DFT results

We ran r2SCAN on monoclinic AlPO4 (P2_1) and found that its shortest Al nearest-neighbor distance is 1.723 Å. We ran HSE06+D3 on AlSBr (P21/m) and found that its shortest Al nearest-neighbor distance is 2.233 Å.